DFT results

aqueous [Hf(H3SiO4)(OH)4(H2O)]⁻, octahedral, singlet, ligand bound by 1 O, protonated at O ×3; ligand, in any protonation state: silicate / B3LYP-D4/C-PCM with 12 explicit outer waters / avg. d(Hf–O_ligand): 2.096 Å / average Hf–O distance to the hydroxo ligands: 2.098 Å / average Hf–OH₂ bond length: 2.239 Å / number of hydrogen bonds accepted from the solute by outer-shell water molecules: 7 / number of HOH···solute hydrogen bonds from the outer waters: 9